Simulation summary

low-density amorphous InGaZnO4 (4.75 g/cm³), Zn atom (neighbours O at 1.95, 1.97, 1.98 and 2.03 Å; nearest metal Zn at 3.04 Å), quenched sample no. 3, free of defects / LAK ΔSCF on r2SCAN geometries (remark: not checked against measurements; a learned potential made the glass) / Zn 2p core-level binding energy shift relative to the Zn average in the defect-free film: -0.03 eV